Q: What does r²SCAN ΔSCF on r²SCAN+rVV10 geometries give for an Al atom (bonded to 3 Cl, and to O of the surface) of intact adsorbed AlCl3 on a-Al2O3 functionalized with OH at 7.2 groups/nm² (coverage 0.90 × 10¹⁴ cm⁻²) (remark: its lab check passed, but had no case like this; one small patch, and a learned potential made the glass; the surface is metastable, as it has a lower form; a bond of the surface opens)?
A: The Al 2p3/2 BE shift from the substrate signal is 0.84 eV, the initial-state term of ΔEB(Al 2p3/2) relative to the substrate line is 0.75 eV and the screening component of the substrate-referenced aluminum 2p3/2 binding-energy shift is 0.09 eV.

Task: estimate the PBEsol ΔSCF on r²SCAN+rVV10 geometries result for an Al atom (bonded to C and 2 Cl, and to 2 Ru and Al of the surface) of intact adsorbed AlMeCl2 on bare RuAl(110) (coverage 1.00 per nm²) (remark: its lab check passed, but had no case like this; at best metastable, as a reacted form is lower).
Answer: Al 2p3/2 BE shift from the substrate signal 1.48 eV